DFT results

Crystal	Symmetry	Case	Theory	Remark	Result
In4AlAsSb4	R3m	-	LDA	doubtful: it includes the strain energy of another functional's geometry	ΔHf -0.1 eV per atom
Cu₃GaS₄	I4̄2m	-	r²SCAN+D3(BJ)-ATM+SOC	-	DOS within ~0.2 eV of EF 0.646 states/eV per atom
Sn₇Ge₆Pb₃	Pm	-	PBEsol	-	DOS within ~0.4 eV of EF 0.136 states/eV per atom
AgTlGeCl₆	P312	-	SevenNet-l3i5 (machine-learned potential)	-	compression modulus 17 GPa
PbWO₃	Pm3̄m	-	HSE06	-	DOS within ~0.2 eV of EF 0.342 states/eV per atom
TiNbMoAl	P4mm	-	PBEsol	-	⟨ρλ⟩ (orientational average) 23.43 10⁻¹⁶ Ω m²; product of resistivity and electron mean free path in the ab plane 21.95 10⁻¹⁶ Ω m²; ρ0 × λ (∥ c) 27.07 10⁻¹⁶ Ω m²; νH 0.300; longitudinal sound speed in the polycrystalline material 6.222 km/s; vt (polycrystal) 3.328 km/s
Ca2Au3	P-3m1	-	WC	-	DOS within ~0.2 eV of EF 0.371 states/eV per atom; single-crystal elastic constant C33 94.70 GPa
Rh₂Cu₃	I4/mmm	P = 16 GPa	TASK	-	DOS within ~0.2 eV of EF 0.826 states/eV per atom; spin polarisation of the electronic states near the Fermi level -45.74 %; maximum local spin moment 0.685 Bohr magnetons
Ti₅Al	Cmmm	-	r²SCAN+SOC	-	mean atomic volume 17 Å³/atom
CdZn₃Te₄	P4̄m2	ε_biax = -1.6% in the (001) plane	PBEsol	doubtful	εs 12
Mo2PtNi	Cmmm	-	LDA	-	mean atomic volume 14 Å³/atom
B2 IrAl	Pm3̄m	+2.25% biaxial strain in (110), no Poisson relaxation	PBEsol	-	lowest ω_opt(Γ) (< 0 if imaginary) 243.8 1/cm
CGeSi	C2/m	-	HSE12+SOC	-	calculated VBM–CBM gap 0.0 eV
MgZn₅S₅Se	P3m1	-	PET-MAD-S 1.6 (machine-learned potential)	-	arithmetic mean of the Voigt and Reuss shear moduli 30.20 GPa; Young's modulus (Voigt–Reuss–Hill average) 79.11 GPa; single-crystal elastic constant C11 112.5 GPa; single-crystal elastic constant C12 52.63 GPa; single-crystal elastic constant C13 40.92 GPa; single-crystal elastic constant C33 129.2 GPa
Ba₂LaNbO₆	R3̄	ε_biax = -1.6% in the (0001) plane	PBEsol	-	calculated minimum direct band gap 3.330 eV
Ca₄GeS₅	I4	-	r²SCAN	-	single-crystal elastic constant C13 19.93 GPa; single-crystal elastic constant C33 128.3 GPa; single-crystal elastic constant C44 26.59 GPa; νH 0.234; longitudinal sound speed in the polycrystalline material 6.105 km/s; vt (polycrystal) 3.598 km/s
double perovskite Ba₂LuSbO₆	-	-	LDA	-	mean atomic volume 14 Å³/atom
Hf₂N₂O	I4/mmm	-	WC	-	calculated minimum direct band gap 2.105 eV
Ta₃Mn₃Ir₃Al₂Tl	Imm2	ε_biax = -0.75% in the (001) plane	r²SCAN+rVV10+SOC	-	ΔE vs. the undeformed cell 2.038 meV per atom; average in-plane normal stress (+ tensile, − compressive) -3.011 GPa
InAl₂N₃	Cc	-	PBEsol	without LO-TO splitting	highest phonon wavenumber at q = 0 (without LO–TO splitting) 721 1/cm
MnReIr10	C2/m	-	HSE12	-	magnetic moment 0.3 μ_B/atom
SrWO4	P2/c	-	PBE0	doubtful: it includes the strain energy of another functional's geometry	relative total energy (I41/a phase taken as zero) 59.38 meV per atom
Ag₂InAlSe₄	I4̄	-	AM05	doubtful: it includes the strain energy of another functional's geometry	ΔHf -0.5 eV per atom
WRu₃Al₂	P4/mmm	ε_biax = -2% in the (100) plane	PET-OMat-S (machine-learned potential)	without LO-TO splitting	highest phonon wavenumber at q = 0 (without LO–TO splitting) 382 1/cm
MgHg2Zn3S6	P3m1	-	r²SCAN	doubtful	c-axis lattice thermal conductivity at 300 K 0.999 W m-1 K-1
Ca2HgNAs	P4/mmm	-	r²SCAN	-	ΔHf -0.7 eV per atom
calcium fluoroberyllate	I4₁/a	-	HSE06	-	calculated minimum direct band gap 10.49 eV
LaSi3	Pmmn	-	HSE06	-	calculated VBM–CBM gap 0.0 eV
Sr₂NiAl₂Ga	P6̄m2	at the lattice parameters of Sr₂PdAl₂Ga	r²SCAN	-	mean nearest-neighbour (NN) spacing 2.807 angstrom; mean distance d_avg of the 3 nearest atoms from the Ni site 2.502 angstrom
Pd₃PtAg₂S₆	P3̄m1	P = 4 GPa	r²SCAN	-	lowest ω_opt(Γ) (< 0 if imaginary) 65.93 1/cm
half-Heusler titanium cobalt antimonide	-	uniaxially strained by -1% along [110]	PET-OMAD-S (machine-learned potential)	-	ΔE vs. the undeformed cell 0.914 meV per atom; uniaxial stress σ (positive in tension) -1.794 GPa
Zn2CdHgS3Se	Pm	-2.4% biaxial strain in the (001) plane	HSE06	-	longest Cd–neighbour distance in the first coordination sphere 2.559 angstrom; strain perpendicular to the (001) plane 2.311 %